Computed values

According to BEEF-vdW on rev-vdW-DF2 geometries, an ordered monolayer of the thiol C12H26S (R-SH → RS* + H*, R = dodecyl, H* on a surface anion) on pristine RuO2(110) (remark: not checked against measurements; r2SCAN+rVV10's magnetism here may be an artefact; a small difference, which magnifies errors; at one density or more, without spin, though the layer may be magnetic) has a reaction energy per added molecule (on going from 2.55 to 3.40 per nm², negative if favourable) of -1.8 eV.

According to r²SCAN+rVV10, the band of the symmetric Ru-Si stretch of SiH bonded to three Ru (one mode per cell) at the reacting site after the step SiH3* → SiH2* + H* (earlier: SiH4 dissociates at its bond to H) on clean Ru(0001) (cell area 1.0 nm²) (remark: other bonds also changed, which the equation doesn't show; the product may have lower forms) has a mean length of the stretching bonds of 2.350 Å and a Cartesian force constant between the bond's two atoms (along the bond) of 7.1 eV/Å².

According to ωB97M-V//r²SCAN+rVV10, the reaction O-H* + (O)2AlMe* → (O)3Al* + CH4 (later ligand exchange; following O-H* + AlMe3 → O-AlMe2* + CH4 and then O-H* + O-AlMe2* → (O)2AlMe* + CH4; the grafted Al is bonded to two O and one OH of the surface) on OH-terminated α-Al2O3(0001) with a bridging-OH coverage of 15.3 per nm² (1.37 nm² surface cell) (remark: r2SCAN+rVV10 missed its lab check on barriers) has an activation barrier of 1.23 eV and a reverse barrier (from the adsorbed products) of 1.28 eV.

According to harmonic transition-state theory on RPBE//rev-vdW-DF2, the decomposition of surface-bound CNC(CH3)NC to surface-bound CNC(CH2)NC and hydrogen adatom on Ni(111) has a log10 of the forward rate constant in s⁻¹ (200 °C) of -7.8, a log10 of the forward rate constant in s⁻¹ (300 °C) of -4.3, a log10 of the forward rate constant in s⁻¹ (400 °C) of -1.7 and a log10 of the backward rate constant in s⁻¹ (300 °C, per site at unit coverages) of 1.6.